DFT results

formula, system, functional, remark, "ε(+1/-1) − E_VBM, Si0.75Ge0.25 [eV]", E_CBM(Si0.75Ge0.25) − ε(+1/-1) [eV], +1/-1 CTL referenced to the VBM of amorphous SiO2 [eV], "thermodynamic transition level (+1/-1), energy below the conduction band minimum of amorphous SiO2 [eV]"
interstitial H at the interface between SiO2 and Si0.75Ge0.25(001) strained to the Si lattice, "d = 5.4 Å from interface 1 into a-SiO2, bonding: 1 O (q = +1), 1 Si (q = -1)", hybrid DFT (HSE06), one site in one model; its depth differs with its charge; this method missed its lab check, 0.53, 0.38, 4.59, 2.88